wurtzite GaN [P63mc], Mn on Ga's site next to a vacancy of N, charge -1, spin 2, about C1 symmetry, nucleus: Ga with 4 N at 1.92 to 1.96 Å, 5.36 Å from the atom with the most spin
functional: HSE06
remark: may be spin-contaminated
CQ(⁶⁹Ga): -5.88 MHz
η_EFG: 0.59
Voronoi spin population of the atom: -0.007 electrons
spin-up minus spin-down s occupation in the atom's PAW sphere: -0.003 electrons
PAW-sphere p spin population of the atom: -0.003 electrons
d-orbital spin population in the atom's PAW sphere: -0.001 electrons

β-Ga2O3, complex of a substitutional C impurity at the O site and a substitutional C impurity at the O site, charge +1, spin 1/2, on the O site with 3 Ga at a mean 1.91 Å and the O site with 3 Ga at a mean 1.91 Å, about Ci symmetry, nucleus: Ga with 5 O at 1.94 to 2.11 Å and 1 C at 2.13 Å, 2.13 Å from the atom with the most spin, mean of 2 alike
functional: DD-PBE0 on HSE06 geometries
CQ(⁶⁹Ga): -7.99 MHz
Voronoi spin population of the atom: 0.072 electrons